Relaxed structures from a DFT study of interstitial Li at the threading mixed (a+c) dislocation in AlN (P63mc)

They can include metastable forms and reference structures, such as a clean host or a free molecule. Learned potentials proposed many of the starting structures, and made any amorphous part.

The defect in the dipole's cell (Al336LiN336, charge -3), relaxed in r2SCAN:
673
Lattice="18.421 -18.8895 1.8583 18.7425 18.8895 -2.6399 0 0 9.9566" pbc="T T T"
N 21.316 8.981 -1.508
N 22.911 11.648 -1.509
Al 27.48 7.226 -1.376
N 19.851 11.7 -1.383
N 16.719 11.767 -1.432
Al 25.938 9.843 -1.24
Al 13.469 10.003 -1.224
N 21.623 14.373 -1.222
Al 24.435 7.192 -1.064
N 18.585 14.431 -1.144
N 15.51 14.555 -1.113
Al 26.07 4.552 -1.038
Al 15.094 7.239 -1.027
Al 22.878 9.864 -0.974
Al 24.473 12.513 -0.982
Al 23.032 4.512 -0.851
Al 18.248 7.232 -0.89
Al 21.364 7.201 -0.904
Al 19.785 9.901 -0.869
Al 16.641 9.951 -0.939
Al 15.156 12.74 -0.865
N 20.45 17.11 -0.898
Al 16.819 4.537 -0.816
Al 19.946 4.528 -0.782
Al 21.421 12.569 -0.776
N 17.387 17.194 -0.828
Al 31.366 1.185 -0.658
Al 24.83 1.833 -0.712
Al 18.315 12.621 -0.732
Al 34.508 1.041 -0.571
Al 18.658 1.834 -0.6
Al 21.745 1.822 -0.633
Al 29.552 -0.596 -0.536
Al 20.145 15.295 -0.493
Al 17.085 15.365 -0.429
N 31.912 4.71 -0.218
Al 18.959 18.029 -0.177
Al 9.443 0.461 -0.067
Al 33.409 3.698 -0.048
N 7.085 4.4 -0.021
Al 6.563 0.78 0.076
Al 3.509 0.871 0.105
Al 13.168 -3.678 0.247
Al 30.22 -6.165 0.271
N 8.808 7.061 0.256
N 10.353 9.839 0.346
Al 5.424 3.533 0.399
N 28.993 4.622 0.382
N 10.369 4.261 0.46
N 27.444 7.232 0.506
Al 8.616 3.435 0.596
N 11.953 7.108 0.604
N 25.903 9.868 0.645
Al 11.761 -6.38 0.734
N 8.734 -4.677 0.666
Al 7.174 6.193 0.677
N 13.51 9.953 0.695
N 7.18 -7.288 0.824
Al 30.582 3.822 0.762
N 26.058 4.538 0.844
N 24.418 7.197 0.823
N 13.666 4.419 0.94
Al 29.026 6.37 0.939
N 15.116 7.209 0.887
N 22.859 9.879 0.919
N 24.429 12.553 0.906
Al 10.249 -9.033 1.007
Al 10.282 -3.88 1.034
N 23.038 4.502 1.042
Al 10.354 6.127 1.004
N 18.263 7.219 1.015
N 21.365 7.198 0.992
N 16.665 9.939 0.969
N 19.787 9.904 1.031
N 15.174 12.714 1.038
N 32.778 -1.472 1.124
N 27.919 1.921 1.069
N 16.84 4.51 1.093
N 19.961 4.513 1.118
Al 11.92 8.988 1.116
Al 27.474 8.984 1.074
N 21.398 12.594 1.122
Al 8.748 -6.426 1.236
N 5.857 -4.586 1.207
N 31.377 1.406 1.232
N 24.842 1.814 1.187
N 18.315 12.629 1.172
N 29.568 -0.61 1.329
N 34.526 1.099 1.33
N 12.491 1.621 1.319
N 15.587 1.776 1.298
N 18.676 1.813 1.301
N 21.76 1.806 1.267
Al 25.988 6.32 1.328
Al 13.491 11.832 1.258
N 26.618 -0.856 1.408
Al 27.644 3.711 1.401
Al 13.545 6.278 1.384
Al 24.413 8.968 1.397
Al 15.056 9.057 1.431
N 20.12 15.336 1.401
N 7.814 -1.975 1.522
N 17.405 -0.905 1.55
N 20.477 -0.897 1.494
N 23.548 -0.899 1.451
Al 12.146 3.455 1.521
Al 22.927 6.298 1.55
N 17.11 15.4 1.464
N 4.765 -1.838 1.649
N 11.312 -1.33 1.637
N 14.331 -0.985 1.631
Al 24.616 3.618 1.628
Al 16.698 6.337 1.582
Al 19.829 6.32 1.631
Al 18.211 9.03 1.59
Al 21.332 8.987 1.574
Al 22.924 11.642 1.579
Al 16.683 11.754 1.63
N 22.319 -14.395 1.724
N 19.19 -3.603 1.725
N 22.256 -3.614 1.67
N 25.334 -3.602 1.672
N 28.439 -3.531 1.709
Al 32.47 -3.294 1.697
Al 15.306 3.601 1.699
Al 21.538 3.614 1.735
Al 19.839 11.687 1.695
N 18.932 18.078 1.719
N 19.212 -14.331 1.758
N 20.891 -6.318 1.839
N 23.995 -6.338 1.832
Al 7.409 -3.755 1.764
Al 34.353 -0.726 1.782
Al 31.34 -0.553 1.834
N 9.415 0.49 1.795
Al 26.452 0.967 1.82
Al 18.434 3.629 1.758
N 33.392 3.789 1.824
N 16.155 -14.264 1.928
N 24.054 -11.757 1.907
N 20.916 -11.691 1.873
N 22.511 -9.034 1.898
N 27.125 -6.317 1.927
N 16.144 -3.623 1.858
Al 20.256 0.915 1.944
Al 23.347 0.913 1.893
Al 29.524 1.268 1.87
Al 18.562 14.404 1.935
Al 21.605 14.353 1.864
Al 18.853 -17.96 2.013
N 17.825 -11.642 1.994
N 25.646 -9.067 1.981
N 19.404 -8.993 1.952
N 17.814 -6.301 1.953
Al 4.437 -3.646 2.031
N 6.572 0.818 1.965
Al 14.113 0.848 2.001
N 3.531 0.9 2.003
Al 17.175 0.912 1.973
Al 15.468 14.545 1.973
N 16.33 -8.971 2.145
N 13.141 -3.753 2.112
Al 22.055 -1.799 2.129
Al 25.142 -1.78 2.098
Al 28.245 -1.708 2.063
Al 33.023 2.008 2.078
Al 20.728 -15.296 2.245
N 14.762 -6.336 2.196
N 30.299 -6.301 2.181
Al 18.981 -1.793 2.181
Al 11.173 0.531 2.177
Al 20.415 17.084 2.179
Al 17.665 -15.243 2.342
N 14.77 -11.592 2.283
Al 20.755 -4.508 2.336
Al 23.839 -4.513 2.314
Al 15.922 -1.814 2.275
Al 9.486 -1.471 2.345
Al 6.365 -1.017 2.309
N 5.447 3.566 2.306
Al 17.349 17.16 2.25
Al 22.455 -12.626 2.422
Al 22.459 -7.224 2.444
Al 17.706 -4.501 2.44
Al 26.96 -4.469 2.361
Al 12.887 -1.965 2.403
Al 3.28 -0.921 2.391
Al 19.36 -12.581 2.471
Al 20.956 -9.91 2.499
Al 24.07 -9.948 2.513
N 13.259 -8.973 2.477
Al 19.372 -7.202 2.509
Al 25.586 -7.226 2.496
Al 30.162 -4.382 2.535
N 8.634 3.439 2.489
N 30.439 3.709 2.542
Al 17.881 -9.882 2.63
N 11.711 -6.346 2.612
N 7.195 6.204 2.585
Al 16.305 -12.539 2.677
N 11.721 -11.603 2.708
Al 27.209 -9.979 2.678
Al 16.327 -7.201 2.7
Al 28.732 -7.177 2.696
Al 14.702 -4.55 2.66
Al 8.195 1.601 2.658
Al 5.118 1.741 2.682
Al 2.039 1.806 2.708
N 10.155 -3.664 2.802
N 28.963 6.333 2.82
Al 14.833 -9.853 2.909
N 10.201 -9.004 2.888
Al 31.962 4.611 2.87
N 10.406 6.115 2.926
Al 13.288 -7.216 3.033
Al 7.086 4.368 3.043
N 11.959 8.95 3.034
N 27.426 8.96 2.957
Al 13.3 -12.477 3.094
N 8.695 -6.369 3.114
Al 11.707 -4.563 3.127
N 25.932 6.292 3.214
N 13.542 11.802 3.17
Al 11.782 -9.869 3.3
N 27.538 3.644 3.269
N 13.578 6.249 3.295
Al 8.78 7.066 3.319
N 15.087 9.037 3.344
N 24.376 8.953 3.286
N 12.133 3.455 3.415
N 22.887 6.276 3.445
Al 10.33 9.866 3.417
Al 10.264 -7.263 3.481
N 32.628 -3.183 3.475
N 24.547 3.583 3.521
Al 10.404 4.3 3.542
Al 29.13 4.564 3.515
N 16.701 6.315 3.488
N 19.809 6.301 3.532
N 18.221 9.021 3.494
N 21.318 8.981 3.47
N 22.912 11.648 3.469
N 16.729 11.756 3.542
N 7.31 -3.668 3.628
N 15.288 3.573 3.606
N 21.49 3.585 3.635
Al 27.497 7.203 3.601
N 19.853 11.7 3.595
N 34.347 -0.659 3.659
N 31.363 -0.502 3.698
N 26.383 0.93 3.723
N 29.459 1.211 3.733
N 18.402 3.6 3.663
Al 11.936 7.14 3.665
Al 25.944 9.835 3.738
Al 8.855 -4.636 3.784
N 20.207 0.882 3.845
N 23.287 0.88 3.794
Al 13.473 9.992 3.757
N 18.576 14.43 3.834
N 21.619 14.373 3.757
N 18.876 -17.926 3.916
Al 7.229 -7.275 3.923
N 4.38 -3.598 3.92
N 14.087 0.809 3.896
N 17.138 0.876 3.871
N 33.026 2.067 3.948
Al 26.083 4.548 3.941
Al 24.441 7.189 3.914
N 15.491 14.516 3.873
N 22.006 -1.83 4.029
N 25.094 -1.809 3.999
N 28.21 -1.724 3.963
Al 13.642 4.472 4.002
Al 15.096 7.235 3.952
Al 16.646 9.943 4.038
Al 22.881 9.862 4.005
Al 24.475 12.511 3.996
N 20.747 -15.267 4.147
N 18.934 -1.828 4.079
N 11.154 0.557 4.051
Al 23.035 4.512 4.127
Al 18.25 7.229 4.089
Al 21.366 7.2 4.074
Al 19.787 9.9 4.109
Al 15.163 12.696 4.107
N 20.44 17.112 4.08
N 17.675 -15.203 4.234
N 20.709 -4.534 4.233
N 23.786 -4.541 4.214
N 15.878 -1.856 4.17
Al 32.75 -1.561 4.222
N 9.431 -1.37 4.244
N 6.314 -0.961 4.211
Al 27.875 1.969 4.187
Al 16.819 4.536 4.163
Al 19.947 4.527 4.196
Al 18.317 12.618 4.247
Al 21.423 12.569 4.203
N 17.363 17.2 4.155
N 22.462 -12.606 4.324
N 22.433 -7.238 4.346
Al 5.869 -4.608 4.306
N 17.654 -4.532 4.332
N 26.868 -4.503 4.256
N 12.868 -2.022 4.28
N 3.237 -0.871 4.289
Al 31.337 1.297 4.286
Al 21.744 1.821 4.346
Al 24.824 1.832 4.267
N 19.358 -12.558 4.365
N 24.067 -9.951 4.418
N 20.942 -9.904 4.397
N 25.566 -7.253 4.406
N 19.337 -7.214 4.403
N 29.883 -4.558 4.359
Al 29.613 -0.596 4.395
Al 34.498 1.042 4.422
Al 12.493 1.694 4.389
Al 15.573 1.81 4.373
Al 18.658 1.833 4.378
N 17.856 -9.873 4.521
N 14.635 -4.587 4.543
Al 23.542 -0.883 4.529
Al 26.625 -0.836 4.482
N 8.148 1.664 4.549
Al 20.141 15.295 4.484
Al 17.076 15.366 4.54
Al 17.381 -17.01 4.643
N 16.291 -12.507 4.561
N 27.217 -10.009 4.591
N 28.71 -7.26 4.601
N 16.277 -7.215 4.587
Al 7.758 -2.048 4.622
Al 17.394 -0.881 4.629
Al 20.465 -0.881 4.572
N 5.083 1.788 4.58
N 2.006 1.851 4.607
Al 22.246 -3.601 4.747
Al 25.323 -3.586 4.745
Al 4.73 -1.868 4.728
Al 11.283 -1.208 4.733
Al 14.32 -0.94 4.708
N 31.86 4.687 4.731
Al 19.242 -14.367 4.844
Al 22.336 -14.422 4.799
N 14.79 -9.857 4.793
Al 19.183 -3.589 4.806
Al 28.451 -3.55 4.77
Al 18.944 18.029 4.8
N 13.228 -7.242 4.916
Al 20.891 -6.307 4.917
Al 23.991 -6.321 4.904
Al 16.146 -3.6 4.945
Al 9.443 0.461 4.912
Al 33.39 3.717 4.934
Al 16.203 -14.31 5.022
N 13.252 -12.487 4.965
Al 24.051 -11.762 4.977
Al 20.929 -11.704 4.952
Al 25.636 -9.052 5.048
Al 19.417 -8.993 5.034
Al 22.511 -9.028 4.973
Al 17.821 -6.292 5.038
Al 27.125 -6.281 4.992
N 11.618 -4.643 4.994
N 7.085 4.4 4.957
Al 17.856 -11.661 5.081
Al 6.563 0.78 5.054
Al 3.508 0.871 5.084
N 11.733 -9.889 5.181
Al 16.355 -8.977 5.236
Al 30.248 -6.167 5.218
Al 13.168 -3.679 5.226
N 8.809 7.063 5.235
Al 14.783 -6.322 5.291
N 10.355 9.847 5.326
Al 14.818 -11.629 5.383
N 10.205 -7.294 5.36
Al 5.424 3.533 5.378
N 10.369 4.261 5.438
N 29.043 4.556 5.375
N 27.454 7.213 5.478
Al 13.3 -8.996 5.572
N 8.734 -4.68 5.644
Al 8.616 3.435 5.574
N 11.953 7.11 5.582
N 25.907 9.862 5.622
Al 11.762 -6.384 5.713
Al 7.175 6.194 5.656
N 13.507 9.961 5.677
Al 11.784 -11.646 5.815
N 7.183 -7.293 5.803
N 26.073 4.526 5.823
N 24.424 7.192 5.802
Al 30.622 3.679 5.854
N 13.666 4.42 5.919
Al 29.036 6.326 5.904
N 15.116 7.21 5.866
N 16.666 9.939 5.947
N 22.862 9.877 5.897
N 24.431 12.55 5.884
Al 10.254 -9.04 5.988
Al 10.282 -3.885 6.011
N 23.042 4.501 6.02
Al 10.354 6.128 5.982
N 18.264 7.219 5.993
N 21.367 7.197 5.97
Al 27.479 8.969 6.048
N 19.788 9.903 6.009
N 15.175 12.711 6.017
N 32.744 -1.52 6.093
N 31.219 1.828 6.063
N 27.926 1.884 6.08
N 16.84 4.51 6.071
N 19.962 4.513 6.097
Al 11.92 8.991 6.095
N 21.399 12.593 6.1
Al 8.75 -6.43 6.214
N 5.857 -4.588 6.186
N 21.758 1.806 6.246
N 24.839 1.811 6.166
Al 13.481 11.849 6.234
N 18.315 12.628 6.152
N 29.592 -0.641 6.292
N 34.467 1.11 6.321
N 12.49 1.621 6.298
N 15.587 1.776 6.277
N 18.675 1.814 6.28
Al 25.997 6.311 6.305
N 23.542 -0.899 6.428
N 26.601 -0.856 6.38
Al 27.663 3.685 6.38
Al 13.544 6.279 6.363
Al 24.416 8.964 6.374
Al 15.054 9.061 6.409
N 20.126 15.335 6.379
N 17.131 15.405 6.429
N 17.359 -16.957 6.54
N 7.813 -1.976 6.5
N 17.404 -0.905 6.528
N 20.474 -0.897 6.472
Al 12.146 3.456 6.499
Al 22.93 6.296 6.527
N 22.25 -3.614 6.647
N 25.317 -3.602 6.647
Al 32.465 -3.381 6.559
N 4.762 -1.838 6.627
N 11.312 -1.33 6.615
N 14.33 -0.985 6.61
Al 24.62 3.616 6.605
Al 16.698 6.338 6.56
Al 19.83 6.32 6.61
Al 18.211 9.03 6.569
Al 21.333 8.986 6.552
Al 22.925 11.639 6.557
Al 16.682 11.752 6.614
N 22.318 -14.395 6.702
N 19.21 -14.33 6.738
Al 7.409 -3.757 6.742
N 19.188 -3.604 6.703
N 28.369 -3.52 6.666
Al 34.296 -0.727 6.74
Al 15.306 3.601 6.677
Al 18.434 3.629 6.737
Al 21.54 3.614 6.713
Al 19.84 11.686 6.674
N 18.941 18.08 6.695
N 20.89 -6.318 6.817
N 23.993 -6.338 6.811
N 16.143 -3.624 6.836
N 9.414 0.49 6.774
Al 26.446 0.962 6.802
Al 29.586 1.195 6.822
N 33.373 3.824 6.817
Al 21.61 14.352 6.842
N 16.149 -14.259 6.908
N 24.054 -11.757 6.885
N 20.915 -11.692 6.851
N 19.403 -8.993 6.93
N 22.511 -9.034 6.876
N 17.812 -6.302 6.931
N 27.122 -6.312 6.909
N 6.57 0.817 6.944
Al 20.254 0.915 6.923
Al 23.344 0.913 6.871
Al 18.573 14.402 6.913
Al 15.516 14.55 6.945
Al 18.85 -17.962 6.995
N 17.823 -11.642 6.972
N 25.646 -9.067 6.958
Al 4.436 -3.647 7.009
Al 28.197 -1.701 7.022
Al 31.151 -1.287 6.992
Al 14.113 0.849 6.979
N 3.524 0.9 6.982
Al 17.174 0.912 6.951
Al 32.931 2.042 7.025
N 16.327 -8.974 7.124
N 30.304 -6.271 7.122
N 13.141 -3.753 7.091
Al 22.05 -1.799 7.106
Al 25.128 -1.782 7.074
Al 20.726 -15.296 7.224
N 14.76 -6.337 7.174
Al 18.98 -1.793 7.159
Al 11.172 0.531 7.155
Al 20.422 17.084 7.157
Al 17.371 17.16 7.221
Al 17.658 -15.241 7.321
N 14.761 -11.599 7.264
Al 20.751 -4.509 7.314
Al 23.827 -4.514 7.291
Al 26.92 -4.47 7.339
Al 15.922 -1.814 7.253
Al 9.487 -1.474 7.323
Al 6.364 -1.018 7.287
N 5.446 3.565 7.284
Al 19.358 -12.581 7.449
Al 22.454 -12.626 7.401
Al 22.458 -7.225 7.423
Al 17.704 -4.501 7.419
Al 30.004 -4.352 7.382
Al 12.887 -1.965 7.381
Al 3.275 -0.921 7.369
Al 20.955 -9.91 7.477
Al 24.07 -9.948 7.49
N 13.254 -8.975 7.454
Al 19.371 -7.203 7.487
Al 25.584 -7.229 7.472
N 8.633 3.438 7.466
Al 17.88 -9.881 7.608
N 11.71 -6.347 7.59
Al 14.702 -4.55 7.638
Al 8.194 1.6 7.636
N 30.426 3.833 7.641
N 7.194 6.204 7.563
Al 16.303 -12.536 7.657
N 11.717 -11.607 7.69
Al 27.211 -9.975 7.655
Al 16.325 -7.202 7.678
Al 28.739 -7.163 7.664
Al 5.114 1.74 7.66
Al 2.029 1.805 7.686
N 10.155 -3.664 7.778
N 28.936 6.38 7.785
Al 14.827 -9.858 7.886
N 10.201 -9.007 7.867
Al 31.963 4.676 7.874
N 10.406 6.116 7.905
N 27.417 8.974 7.933
Al 13.287 -7.217 8.011
Al 7.085 4.367 8.021
N 11.958 8.953 8.013
Al 13.284 -12.507 8.063
N 8.695 -6.37 8.092
Al 11.706 -4.563 8.106
N 13.519 11.827 8.147
N 27.525 3.65 8.247
N 25.926 6.296 8.194
Al 11.78 -9.875 8.281
N 13.578 6.251 8.273
Al 8.78 7.066 8.297
N 15.084 9.045 8.32
N 24.374 8.955 8.264
N 32.672 -3.176 8.399
N 12.133 3.456 8.392
N 22.884 6.276 8.423
Al 10.328 9.867 8.394
Al 10.263 -7.266 8.46
N 24.542 3.583 8.498
Al 10.404 4.3 8.521
Al 29.07 4.638 8.484
N 16.699 6.318 8.466
N 19.807 6.303 8.51
N 18.217 9.025 8.473
N 7.311 -3.669 8.606
N 34.365 -0.659 8.622
N 15.288 3.574 8.584
N 18.401 3.601 8.641
N 21.488 3.585 8.613
Al 11.936 7.142 8.643
N 31.318 -0.64 8.722
N 26.394 0.929 8.703
N 29.51 1.206 8.718
Al 8.855 -4.637 8.763
N 17.139 0.876 8.85
N 20.208 0.883 8.823
N 23.29 0.88 8.773
N 18.858 -17.925 8.897
Al 7.231 -7.28 8.9
N 4.382 -3.599 8.898
N 28.185 -1.73 8.932
N 14.087 0.81 8.874
N 32.99 2.035 8.92
N 22.003 -1.83 9.007
N 25.085 -1.809 8.977
N 11.154 0.557 9.029
Al 13.642 4.473 8.98
N 20.743 -15.268 9.125
N 15.879 -1.855 9.148
N 18.933 -1.827 9.058
Al 27.897 1.98 9.133
N 17.665 -15.202 9.213
N 29.789 -4.587 9.232
N 20.706 -4.534 9.211
N 23.779 -4.542 9.192
N 26.845 -4.507 9.241
Al 32.836 -1.559 9.217
N 9.432 -1.371 9.222
N 6.316 -0.961 9.188
N 19.357 -12.559 9.343
N 22.461 -12.607 9.302
N 22.431 -7.239 9.324
Al 5.871 -4.61 9.284
N 17.654 -4.53 9.31
N 12.869 -2.021 9.258
N 3.241 -0.871 9.266
N 24.066 -9.953 9.396
N 20.942 -9.905 9.375
N 25.56 -7.258 9.382
N 19.337 -7.213 9.381
Al 12.493 1.695 9.367
Al 15.573 1.811 9.351
N 16.293 -12.499 9.542
N 17.857 -9.87 9.499
N 14.635 -4.585 9.521
Al 23.537 -0.882 9.51
Al 26.609 -0.836 9.47
N 8.148 1.664 9.526
Al 17.352 -17.01 9.615
N 27.216 -10.008 9.569
N 28.709 -7.254 9.576
N 16.279 -7.21 9.565
Li 31.253 -3.622 9.584
Al 7.759 -2.049 9.6
Al 17.393 -0.88 9.607
Al 20.464 -0.88 9.551
N 5.084 1.788 9.558
N 2.007 1.852 9.584
Al 22.241 -3.6 9.727
Al 25.308 -3.585 9.731
Al 4.732 -1.869 9.705
Al 11.283 -1.208 9.711
Al 14.32 -0.94 9.686
Al 19.236 -14.368 9.82
Al 22.333 -14.423 9.777
N 14.793 -9.843 9.769
Al 19.183 -3.588 9.785
Al 28.403 -3.555 9.769
N 13.254 -12.449 9.94
Al 20.928 -11.704 9.93
N 13.228 -7.237 9.894
Al 20.89 -6.307 9.895
Al 23.988 -6.322 9.883
Al 16.146 -3.599 9.923
Al 16.199 -14.301 10
Al 24.05 -11.763 9.955
Al 25.634 -9.055 10.028
Al 19.418 -8.992 10.012
Al 22.511 -9.029 9.951
Al 17.822 -6.29 10.016
Al 27.113 -6.289 9.97
N 11.617 -4.639 9.972
Al 17.858 -11.658 10.06
N 11.731 -9.874 10.161
Al 16.358 -8.971 10.213
N 10.203 -7.287 10.338
Al 14.784 -6.32 10.269
Al 14.823 -11.611 10.355
Al 13.301 -8.989 10.549
Al 11.773 -11.63 10.783
N 17.358 -16.956 11.511
